monoclinic hafnium dioxide, Re dopant on a Hf site, N↑ − N↓ equivalent to 1 μB at q = +2 and 2 μB at q = +1 by hybrid DFT (HSE06) (remark: such values missed their lab check) => structural relaxation energy of the q = +2 state from the atomic positions of the q = +1 state 0.95 eV, dimensionless Huang–Rhys coupling constant S for the defect relaxing in charge state +2 from its charge +1 geometry 21, effective vibrational quantum ħΩ at charge +2 along the generalized coordinate Q between charge states +2 and +1 37 meV, structural relaxation energy of the q = +1 state from the atomic positions of the q = +2 state 1.01 eV, dimensionless Huang–Rhys coupling constant S for the defect relaxing in charge state +1 from its charge +2 geometry 23, effective vibrational quantum ħΩ at charge +1 along the generalized coordinate Q between charge states +2 and +1 37 meV
beta-trisilicon tetranitride in P6$_3$/m, Al dopant on a Si site, N↑ − N↓ equivalent to 1 μB at q = 0 and 0 μB at q = -1 by HISS (remark: such values missed their lab check) => structural relaxation energy of the q = 0 state from the atomic positions of the q = -1 state 0.90 eV, dimensionless Huang–Rhys coupling constant S for the defect relaxing in charge state 0 from its charge -1 geometry 12, effective vibrational quantum ħΩ at charge 0 along the generalized coordinate Q between charge states 0 and -1 65 meV, structural relaxation energy of the q = -1 state from the atomic positions of the q = 0 state 1.07 eV, dimensionless Huang–Rhys coupling constant S for the defect relaxing in charge state -1 from its charge 0 geometry 13, effective vibrational quantum ħΩ at charge -1 along the generalized coordinate Q between charge states 0 and -1 75 meV
α-quartz silicon dioxide, P dopant on an O site, M$_{tot}$ = 1 μ_B at q = +2, M$_{tot}$ = 2 μ_B at q = +1, metastable state at q = +1 by DD-r2SCAN (remark: it has rearranged away from the named sites; such values missed their lab check) => structural relaxation energy of the q = +2 state from the atomic positions of the q = +1 state 1.89 eV, structural relaxation energy of the q = +1 state from the atomic positions of the q = +2 state 3.59 eV